Simulation summary

[TM] Co1 Si2 Ti2 (space group P4/mbm): calculated bandgap energy = 0.00 eV
[GGA-PBEsol] Ti5Fe (space group C2/m): ρ = 5.409 g/cm³, avg. NN distance rNN = 2.558 Å, a = 9.805 Å, lattice constant b = 2.970 Å, cell parameter along the c axis = 6.605 Å, conventional-cell β = 109.6 degrees
[MS2] MgAu2CoC (space group P4/mmm), on the lattice of MgRh2CoC: electronic density of states near the Fermi level (within about 0.2 eV) = 0.384 states/eV per atom, near-EF spin polarization = -58.87 %, maximum spin magnetic moment on a single atom = 1.254 Bohr magnetons
[DFT-LDA] Be1 Li2 Si1 Te4 (space group Ama2) (remark: doubtful: it includes the strain energy of another functional's geometry): ΔEf = -0.35 eV/atom
[DFT-LDA] TiTe2 (space group P63/mmc): ΔEf = -0.60 eV/atom; vs experimental value: TiTe2 (P-3m1): formation enthalpy = -50.9 kcal/mol
[rev-vdW-DF2] TiVPtS6 (space group Cm), -1% biaxial strain in the (010) plane: maximum spin magnetic moment on a single atom = 0.923 Bohr magnetons, strain energy Es = 1.375 meV/atom, average in-plane stress (tensile positive) = -1.047 GPa
[PET-MAD-S 1.6 (machine-learned potential)] Al1 N4 Sc1 Y2 (space group Pmmm): min. optical phonon freq. at Γ (imag. as negative) = -311.2 cm⁻¹
[DFT-LDA] Bi1 La2 Te2 Y1 (space group Imm2), -1.2% uniaxial deformation along [001]: calculated bandgap energy = 0.00 eV
[RS-DDH+SOC] C3 Lu1 Sc3 (space group Cc): calculated Eg (direct) = 0.738 eV
[mBEEF] Ni2 Ta1 Zn1 (space group P4/mmm): ΔEf = -0.23 eV/atom
[LAK] benitoite-type BaSi₄O₉ (remark: doubtful: it includes the strain energy of another functional's geometry): ΔEf = -3.13 eV/atom
[MS-B86bl] Ga2 In4 S1 Se5 (space group P3m1), at 8 gigapascals: harmonic mean of the directional hole effective masses = 0.289 m_e
[SevenNet-l3i5 (machine-learned potential)] Mo5 Ta2 (space group I4/mmm) (remark: without LO-TO splitting): ω_max(Γ) = 210 cm⁻¹
[GGA-PBEsol] Al8 Cu1 (space group I4/mmm), +1% biaxial strain parallel to (001): electronic density of states near the Fermi level (within about 0.2 eV) = 0.337 states/eV per atom, strain energy Es = 1.940 meV/atom, average in-plane stress (tensile positive) = 1.950 GPa
[GGA-PBEsol] Ba1 Cd1 Ga2 Pt1 (space group I4̄m2), -0.75% uniaxial deformation along [110]: electronic density of states near the Fermi level (within about 0.2 eV) = 0.670 states/eV per atom, strain energy Es = 0.141 meV/atom, longitudinal stress in uniaxial tension (+) or compression (−) = -0.275 GPa
[OFR2] HfTaW2C4 (space group C2/m): calculated bandgap energy = 0.00 eV